Calculated properties

* K3ErV2O8 in P-3m1: DD-RSH-CAM calculated HOMO-LUMO energy gap ΔE_HL 6.818 eV, maximum site-projected spin moment 2.951 Bohr magnetons
* zinc-blende InP in F-43m, Ni substituting for In, 1 in 16: PBEsol (remark: doubtful: the moment doesn't fit the electron count, so bands are partly filled on this k-mesh) calculated HOMO-LUMO energy gap ΔE_HL 0.000 eV
* kesterite Cu2ZnGeTe4, Ti substituting for Cu (site 2 of 2), substituted fraction x = 1/8: LDA calculated HOMO-LUMO energy gap ΔE_HL 0.000 eV
* Cd10SSe5Te4 in P1, As substituting for Te (site 1 of 4), 1 in 8: HSE06 calculated HOMO-LUMO energy gap ΔE_HL 0.000 eV
* Pb7S4Se3 in P1: PBEsol calculated HOMO-LUMO energy gap ΔE_HL 0.137 eV
* Nb4Co5Sb5 in I-4, neutral Co-on-Sb antisite (9-fold site), 28-atom cell: PBEsol calculated HOMO-LUMO energy gap ΔE_HL 0.109 eV
* Y2ScIn3Se6 in C2/m, Gd substituting for Y, substituted fraction x = 1/6: HSE06 (remark: doubtful) calculated HOMO-LUMO energy gap ΔE_HL 1.021 eV
* K2NiF4-type Ba2ZrO4, Lu substituting for Ba, substituted fraction x = 1/10: HSE06 calculated HOMO-LUMO energy gap ΔE_HL 0.000 eV
* Ta4Nb3N7 in P-6m2, O substituting for N (site 3 of 4), 14.3% O substitution: LDA calculated HOMO-LUMO energy gap ΔE_HL 0.000 eV
* ScZn3InO6 in R3m, neutral vacant O site (site 4 of 6), cell size N_atoms = 33: DD-RSH-CAM calculated HOMO-LUMO energy gap ΔE_HL 1.841 eV
* ScIn2GaN4 in R3m, P substituting for N (next to 3 Ga and 3 In), 25% P substitution: TASK calculated HOMO-LUMO energy gap ΔE_HL 0.000 eV
* scheelite-type YVO4, Te substituting for Y, substituted fraction x = 1/4: rMS-RPBEl calculated HOMO-LUMO energy gap ΔE_HL 0.506 eV